Calculated properties

clean Rh(111), Si atom (in C6H14NSi; bonded to N, and to 3 Rh of the surface) of reacted SiH3(NiPr2) (split into C6H14NSi (on Rh) and 3 × H (on Rh)), coverage 1.01 per nm²; RPBE ΔSCF on r²SCAN+rVV10 geometries (remark: its lab check passed, but had no case like this; other products may be lower); core-level Si 2p3/2 binding energy (from the Fermi level, calibrated to one measured line): 99.36 eV
polar orthorhombic (Pca21) ZrO2 with Sn on 12.5% of the cation sites, stress-free, one quasi-random Zr28Sn4O64 cell; HSE06 (remark: not checked against measurements); lattice constant a: 5.315 Å; lattice constant b: 5.046 Å; lattice constant c: 5.093 Å
methylated amorphous SiO2 (a model of SiOCH), with 2.8 Si-CH3 and 1.4 OH per nm², reaction C5H9O2* + H2 → tBuCOOH + H* at a full inhibitor layer of pivalic acid (bound by tBuCOOH + OH* → C5H9O2* + H2O; 0.7 per nm²), 1.45 nm² cell; rev-vdW-DF2//r²SCAN+rVV10 (remark: r2SCAN+rVV10 missed its lab check on layers' densities and losses; one patch of a glass that a learned potential made; the slab may have a lower form); activation barrier (from the adsorbed state): 1.72 eV; transition-state energy (relative to the separated reactants): 1.61 eV; reaction energy (from the separated reactants to the adsorbed products): 0.74 eV; reaction energy (from the separated reactants to the separated products): 1.07 eV; desorption energy of the gaseous product: 0.33 eV
isolated N adatom on an unsupported 1T-SnS2 monolayer; rev-vdW-DF2 (remark: the same atoms are lower as another defect; not checked against measurements); formation energy when neutral (from N2 gas): 2.49 eV